First-principles data

Q: What does DFT-r2SCAN give for an ordered alloy with Si on 1 of 16 Ge sites in Ge (space group Fd-3m) (neutral Ge15Si cell of symmetry F-43m, in shear on (111) along [11-2], other stresses relaxed)?
A: The smallest germanium–germanium separation at maximum stress between atoms that were neighbours at zero strain is 2.44 angstrom, the largest separation of initially neighboring germanium atoms at the highest stress reached is 2.54 angstrom, the d_min(Ge–Si) at peak stress (neighbor pairs of the unstrained lattice) is 2.4 angstrom and the max. Ge-Si interatomic distance at max. stress (zero-strain neighbor list) is 2.47 angstrom.